* amorphous InGaZnO4 generated with a cooling rate of 3 K/ps, Ga atom (bonded to 5 O at 1.89 to 1.99 Å), non-defective cell, melt-quench realization 8: LAK on r2SCAN geometries (remark: such values missed their lab check; a learned potential made the glass) C_Q (e²qQ/h) of ⁷¹Ga 4.3 MHz